Simulation summary

## Am2GeMoO8 in I-4
r2SCAN shifted to the HSE06 gap results
static refractive index n(0): 2.21
high-frequency dielectric constant: 4.90
refractive index at a wavelength of 589 nm: 2.35
double refraction at long wavelengths: 0.055
Δn at 589 nm: 0.051
photon energy at which the direct absorption coefficient reaches 1 μm⁻¹: 2.51 eV

## La2ScAg in Imm2
r²SCAN results
plasma energy: 2.95 eV
rms electron group velocity at EF: 2.80 ×10⁵ m/s
product of resistivity and mean free path: 17.0 ×10⁻¹⁶ Ω m²
minimum plasma energy ħω_p: 2.55 eV
maximum plasma energy ħω_p: 3.57 eV
ρ0λ along the best axis: 12.2 ×10⁻¹⁶ Ω m²

## Ir4SnBi12 in Im-3
r2SCAN+rVV10 results
Bi 6s orbital occupancy per atom: 1.8
DOS-weighted average of E − EF over occupied Bi 6s states: -11.18 eV
Bi 6p orbital occupancy per atom: 3.1
DOS-weighted average of E − EF over occupied Bi 6p states: -3.14 eV

## LiRh2Ge in Fm-3m
r²SCAN results
optical dielectric constant (real part, 633 nm): 0.39
ε2 at 633 nm: 16